First-principles data

According to r²SCAN, a two-dimensional structure of SnGaSbS₄ has a me* of 0.56 m_e.
At the LDA level, rhombohedral NiCoGe₄ (space group R3̄m, No. 166) shows a single-crystal elastic constant C33 of 201.8 GPa and a single-crystal elastic constant C44 of 44.33 GPa.
According to MACE-MPA-0 (machine-learned potential), WNb4C5 (space group R-3m) has an atomic volume of 11.2 Å³/atom.
At the rigid-ion Morse (force field) level, pyrite-type titanium(IV) oxide shows a longitudinal sound speed in the polycrystalline material of 9.241 km/s, a polycrystalline shear wave velocity of 4.881 km/s and a Debye temperature from elastic constants of 756.0 K. In experiments on TiO2 (phase not stated), the longitudinal speed of sound is 9.15 km/s (298 K) and the transverse speed of sound is 5.15 km/s (isotropic average). In experiments on TiO2 (rutile, P42/mnm), the Debye temperature is 726 K (derived from elastic constants).
According to WC, trigonal SnZnAu₂O₄ (space group P3̄m1, No. 164) has an enthalpy of formation of -0.72 eV per atom.
According to GLLB-SC, a sheet of As4Se3S3 (+1% uniaxial strain along a shortest lattice vector) has a me* of 0.99 m_e.
According to PBE, tetragonal NbFeSn₂O₆ (space group P4/mmm, No. 123) (remark: doubtful) has an atomic volume of 12.9 Å³/atom.
At the r2SCAN+rVV10 level, monoclinic ZrHf₃Se₈ (space group C2/m, No. 12) (remark: doubtful) shows a me* of 0.48 m_e.
At the PBE level, orthorhombic TiZrHf₂O₈ (space group C222, No. 21) ((001) in-plane biaxial strain of +3.6%) shows a harmonic mean of the directional hole effective masses of 1.957 m_e, a total energy per atom referenced to zero strain of 19.18 meV per atom and an avg. in-plane stress (+ = tension) of 6.266 GPa.
At the r²SCAN level, rhombohedral GaInPSb (space group R3m, No. 160) shows a near-Fermi-level density of states (DOS, window half-width ≈ 0.2 eV) of 0.123 states/eV per atom.
At the GW (G0W0@PBE) level, hexagonal carbon dioxide (CO₂) (space group P6₂22, No. 180) (6 GPa) shows a computed E_gap of 9.48 eV.
At the PW91 level, α-manganese monotelluride (uniaxially strained by -1.5% along [0001]) (remark: doubtful: so small a gap may close between the k-points) shows a computed E_gap of 0.08 eV. Experimentally, unstrained MnTe (hexagonal, P63/mmc) has an optical gap of 1.35 eV (80 K, optical absorption).
According to CHGNet 0.3.0 (machine-learned potential), monoclinic lithium metatitanate (Li₂TiO₃) (space group C2/c, No. 15) has an atomic volume of 9.0 Å³/atom.
At the MACE-MPA-0 (machine-learned potential) level, tetragonal Hg₂MnLu (space group P4/mmm, No. 123) ((100) in-plane biaxial strain of -2%) shows an atomic volume of 21.0 Å³/atom.
According to PET-OMAD-S (machine-learned potential), AuCuSn2 (space group P-3m1) (remark: without LO-TO splitting) has a highest phonon wavenumber at q = 0 (without LO–TO splitting) of 209 cm⁻¹.
At the PBEsol level, NaGdTi2O6 (space group I-42m) shows a magnetization M of 0.70 μ_B/atom.
According to revPBE, monoclinic SnAl₂Ga₂O₈ (space group C2/m, No. 12) (+3% strain along the [001] axis, no transverse cell relaxation) has a me* of 0.30 m_e.
At the GFN1-xTB (tight binding) level, orthorhombic WMo₃S₈ (space group Imm2, No. 44) ((010) in-plane biaxial strain of -2%) (remark: doubtful: it relaxed to a cell whose proportions differ from the given one's by over 8%) shows an atomic volume of 17.0 Å³/atom.
At the PBEsol level, tetragonal lithium calcium germanate (Li₂CaGeO₄) (space group I4̄2m, No. 121) ((001) in-plane biaxial strain of -1%) (remark: without LO-TO splitting) shows a highest phonon wavenumber at q = 0 (without LO–TO splitting) of 709 cm⁻¹.
At the PBEsol+SOC level, purple plague (AuAl2) (space group Fm-3m) (+1.5% uniaxial strain along [001], other dimensions held) shows a near-Fermi-level density of states (DOS, window half-width ≈ 0.2 eV) of 0.298 states/eV per atom and an average vF of 10.31 10⁵ m/s.
According to PBEsol, monoclinic NiTi₃Si₄ (space group Pm, No. 6) has an atomic volume of 13.7 Å³/atom.
At the PBE level, SrCaRu2O6 (space group P4/mmm) shows a magnetization M of 0.40 μ_B/atom.
According to PET-OMat-S+D3(BJ) (machine-learned potential), In3Ga4AlSe8 (space group P3m1) has an atomic volume of 26.2 Å³/atom.
According to PBEsol, rhombohedral silver bismuth sulphide (AgBiS₂) (space group R3̄m, No. 166) (remark: without LO-TO splitting) has a highest phonon wavenumber at q = 0 (without LO–TO splitting) of 250 cm⁻¹.